Calculated properties

Compound; Symmetry; Case; Method; Result
CaCeMoO6 (calcium cerium molybdenum oxide); P-1; no spin; r2SCAN+U; mean atomic volume 13 Å³/atom
Li2Ca6N9 (lithium calcium nitride); P-3m1; -; PBE; "mass density 2.56 g/cm3; energy relative to competing phases 13 meV atom⁻¹; cohesive energy per atom 4.23 eV per atom; Fermi-level density of states 0.38 per eV per atom"
TlSc2F7 (thallium scandium fluoride); I4/mmm; -; r2SCAN; "mass density 5.22 g/cm3; energy relative to competing phases 108 meV atom⁻¹; cohesive energy per atom 5.32 eV per atom"
Ag2GeBr6; R-3; -; GW (G₀W₀@r2SCAN); calculated energy band gap 2.0 eV
Mg4SiN4; P-43m; -; HSE06; calculated energy band gap 2.8 eV
orthorhombic perovskite CaVO3; -; -; r2SCAN+U+rVV10; net magnetic moment μ 0.0 μ_B/atom
Tl2PtS2 (thallium platinum sulfide); Immm; -; r2SCAN+rVV10; mean atomic volume 24 Å³/atom
Ba3Cu6O8Br2; P4/mmm; -; r2SCAN+rVV10; net magnetic moment μ 0.0 μ_B/atom